DFT results

Formula, System, Theory, Remark, out-of-plane IR intensity per cell [km/mol]
(101)-oriented alpha-cristobalite SiO2 with 4.9 Q3 Si-OH surface sites per nm², "band of the torsion of OH bonded to Si (mixed with the Mo-C stretch of C bonded to Mo and O; one mode per cell) at the reacting site after the step Mo(CO)6 → Mo(CO)5* + CO, simulation cell of 1.6 nm²", rev-vdW-DF2, "not checked against measurements; the product may have lower forms; less sure, as it couples to atoms that were held", 0.1